Calculated properties

Compound, Case, Theory, Remark, Lowest-energy charge state with the Fermi level at the valence-band maximum of monoclinic HfO₂ [e], Thermodynamically stable charge q with EF at EC of monoclinic HfO₂ [e]
an O vacancy with added H near the interface of monoclinic HfO2(001) on amorphous SiO2, 0.6 Å into the amorphous SiO2 from interface 1, TASK, one site in one model; shallow levels aren't counted; the passivant doesn't stay bonded at the defect; a nearby site is lower; a lower state of another sort isn't counted; includes a wider rearrangement of the stack; its rebonding leaves an atom further out short of a bond, 3, -1